Simulation summary

Q: What does PBE0-D3(BJ) give for the gas-phase reaction Rh(hfac)(C2H4)2 → Rh(hfac)(C2H4) + C2H4 (hfac: hexafluoroacetylacetonato)?
A: The reactant Rh-C distance to the leaving group is 2.105 angstrom, the total Wiberg-Mayer bond index to the leaving ligand is 1.09, the net Bader charge on the leaving group in the reactant is -0.01 e and the electronic dissociation energy to unrelaxed fragments is 232 kJ/mol.

Task: estimate the PBE0-D3(BJ) result for the gas-phase reaction RhCp(CO)(PF3) → RhCp(PF3) + CO.
Answer: reactant Rh-C distance to the leaving group 1.845 angstrom, total Wiberg-Mayer bond index to the leaving ligand 1.04, inverse compliance constant of the breaking bond 343 N/m, net Bader charge on the leaving group in the reactant -0.15 e and electronic dissociation energy to unrelaxed fragments 265 kJ/mol